DFT results

Calculations on ordered Hf$_{0.75}$Zr$_{0.25}$O$_{2}$(10-1) [P2, monoclinic] with DFT-r2SCAN yield a surface energy of 1.8 J m-2.
With DFT-r2SCAN, we obtain for PbGa$_{2}$O$_{4}$(100) [Ama2, orthorhombic] a surface energy of 0.8 J m-2.